Calculated properties

(111) PtCu₂Zn surface in P4/mmm, sites: 2
functional: RPA, on RPBE's structures
hydrogen adsorption energy in the random phase approximation: -0.52 eV

(111) IrGa₂ surface in Fm3̄m, sites: 1
functional: RPA, on RPBE's structures
hydrogen adsorption energy in the random phase approximation: -0.19 eV

(111) Ni₃Pt₅ surface in Cmmm
functional: RPA, on RPBE's structures
hydrogen adsorption energy in the random phase approximation: -0.54 eV

(101) NiIrGe₂ surface in Pmn2₁, sites: 1
functional: RPA, on RPBE's structures
hydrogen adsorption energy in the random phase approximation: -0.29 eV

CoNi2Cu4 in R-3m, (0001) surface, sites: 1
functional: RPA, on RPBE's structures
hydrogen adsorption energy in the random phase approximation: -0.19 eV
sulfur adsorption energy in the random phase approximation: -1.32 eV
adsorption energy difference (H minus S) in the random phase approximation: 1.13 eV

(100) ScAsTe surface in P2₁3, sites: 1
functional: the study of adsorption in the RPA (on RPBE's orbitals and r²SCAN's structures)
hydrogen adsorption energy in the random phase approximation: 0.60 eV
CO adsorption energy (RPA): -0.52 eV
RPA adsorption energy of H relative to that of CO: 1.12 eV

ThPd3 in P63/mmc, (0001) surface
functional: RPA, on RPBE's structures
hydrogen adsorption energy in the random phase approximation: -0.59 eV
CO adsorption energy (RPA): -0.60 eV
RPA adsorption energy of H relative to that of CO: 0.01 eV

(0001) GdCu₅In surface in R3̄m, sites: 1
functional: RPA, on RPBE's structures
hydrogen adsorption energy in the random phase approximation: -0.45 eV
CO adsorption energy (RPA): -0.98 eV
RPA adsorption energy of H relative to that of CO: 0.54 eV

(001) Pt₃Ga₂Si₄ surface in P4/mbm
functional: RPA, on RPBE's structures
hydrogen adsorption energy in the random phase approximation: 0.10 eV
CO adsorption energy (RPA): -0.73 eV
RPA adsorption energy of H relative to that of CO: 0.83 eV

(101) L10 NiPt surface, sites: 1
functional: RPA, on RPBE's structures
hydrogen adsorption energy in the random phase approximation: -0.50 eV

Mg2RuIrSi2 in P-4m2, (001) surface, sites: 1
functional: RPA, on RPBE's structures
hydrogen adsorption energy in the random phase approximation: -0.09 eV
CO adsorption energy (RPA): -0.53 eV
RPA adsorption energy of H relative to that of CO: 0.44 eV

(001) Ni₃Pd surface in Pmma
functional: RPA, on RPBE's structures
hydrogen adsorption energy in the random phase approximation: -0.22 eV

(100) Pd₂B surface in Pa3̄, sites: 1
functional: RPA, on RPBE's structures
hydrogen adsorption energy in the random phase approximation: -0.07 eV
sulfur adsorption energy in the random phase approximation: -1.20 eV
adsorption energy difference (H minus S) in the random phase approximation: 1.13 eV

(0001) RhPt₂Cu surface in R3̄m, sites: 1
functional: RPA, on RPBE's structures
hydrogen adsorption energy in the random phase approximation: -0.29 eV
OOH adsorption energy (RPA): 4.31 eV
RPA adsorption energy of H relative to that of OOH: -4.60 eV

LiZr2O2N in P-3m1, (0001) surface, sites: 1
functional: RPA, on RPBE's structures
hydrogen adsorption energy in the random phase approximation: 0.13 eV

ScAg3Hg2 in C2/m, (001) surface, sites: 1
functional: RPA, on RPBE's structures
hydrogen adsorption energy in the random phase approximation: 0.41 eV